Calculated properties

With r2SCAN on HSE06 geometries, we obtain for a Ca–Cl defect pair (CaAl–ClO) in alpha-Al$_{2}$O$_{3}$ (charge +1, spin 1/2, about C1 symmetry, nucleus: Cl with 3 Al at 2.13 to 2.24 Å and 1 Ca at 2.51 Å, part of the defect, 6.03 Å from the atom with the most spin) (remark: the isotropic part lacks core polarization; in a test radical the isotropic part was over 25% off the all-electron value) an isotropic ³⁵Cl hyperfine coupling a of 0.73 MHz and an axial ³⁵Cl hyperfine coupling b (A∥ = a + 2b) of 0.84 MHz.